{"formula": "Ag15P4S16Cl3", "sg": "#220", "case": "under biaxial strain of -3% in the (110) plane", "xc": "HSE06 hybrid DFT", "calculated direct gap Eg,dir [eV]": 2.566, "strain energy [meV/atom]": 6.346, "average in-plane stress (tensile positive) [GPa]": -1.491}
{"formula": "NiW8", "sg": "I4/mmm", "case": "on the lattice of TiW8", "xc": "r2SCAN meta-GGA", "density of states within about 0.2 eV of the Fermi energy [states/eV per atom]": 0.706}
{"formula": "Ti-Co-Pt compound Ti4CoPt", "sg": "#123", "xc": "MACE-MPA-0 (machine-learned potential)", "Voigt–Reuss–Hill shear modulus [GPa]": 49.68, "polycrystalline Young's modulus (Hill) [GPa]": 136.1, "C11 [GPa]": 234.2, "C12 [GPa]": 128.6, "C13 [GPa]": 152.6, "C33 [GPa]": 225.2}
{"formula": "yttrium sulfide Y2S3", "sg": "#70", "case": "under biaxial strain of -1% in the (001) plane", "xc": "mBJ", "calculated direct gap Eg,dir [eV]": 2.630, "measured": "unstrained Y2S3 (monoclinic, P21/m): band gap 2.58 eV"}
{"formula": "V2AlC MAX phase", "case": "under biaxial strain of +0.75% in the (10-10) plane", "xc": "SevenNet-l3i5 (machine-learned potential)", "volume [Å^3/atom]": 12.2}
{"formula": "barium silver copper selenide BaAgCuSe2", "sg": "#67", "xc": "HSE12+SOC", "calculated direct gap Eg,dir [eV]": 2.585, "hole effective mass (harmonic mean over directions) [m₀]": 0.478}
{"formula": "ZrB2C", "sg": "#166", "case": "same cell size and shape as UB2C", "xc": "DFT-LDA", "density of states within about 0.4 eV of the Fermi energy [states/eV per atom]": 0.309}
{"formula": "calcium indium barium chloride CaIn2BaCl6", "sg": "#146", "case": "same cell size and shape as CaIn2PbCl6", "xc": "HSE06 hybrid DFT", "CBM effective mass [m₀]": 0.89}
{"formula": "rubidium mercury fluoride Rb2HgF6", "sg": "#225", "case": "+1.6% [001] uniaxial strain, lateral dimensions fixed", "xc": "DFT (PBEsol)", "strain energy [meV/atom]": 0.174, "longitudinal stress in uniaxial tension (+) or compression (−) [GPa]": 0.154}
{"formula": "Na2LaYS4", "sg": "P2/m", "xc": "DFT (PBEsol)", "calculated direct gap Eg,dir [eV]": 2.301}
{"formula": "Zr-Co-Ni compound ZrCoNi", "sg": "#63", "xc": "EAM (force field)", "remark": "without LO-TO splitting", "maximum zone-center phonon frequency (no LO-TO splitting) [cm^-1]": 316}
{"formula": "HgZnSSe", "sg": "#160", "case": "under biaxial strain of +1.5% in the (0001) plane", "xc": "Stillinger-Weber (force field)", "remark": "without LO-TO splitting", "maximum zone-center phonon frequency (no LO-TO splitting) [cm^-1]": 416}